Simulation summary

[HSE06] Ta3NbSe8, isolated sheet: computed band gap = 0.00 eV
[PBE] PbSiGe2 (No. 160), +2.4% strain along [0001], no Poisson relaxation: computed band gap = 0.00 eV
[MACE-MPA-0 (machine-learned potential)] In2Al2P3Sb (Pm): arithmetic mean of the Voigt and Reuss shear moduli = 27.80 GPa, modulus of elasticity (Hill average) = 73.37 GPa, ν (Hill average) = 0.320, theoretical Vickers hardness (Hv, empirical model) = 4.198 GPa, polycrystalline P-wave velocity = 5.074 km s⁻¹, isotropic aggregate VS = 2.613 km s⁻¹
[r²SCAN] Mo2Te3S, sheet, +1.2% biaxial strain in its plane: lowest ω_opt(Γ) (< 0 if imaginary) = 85.52 cm^-1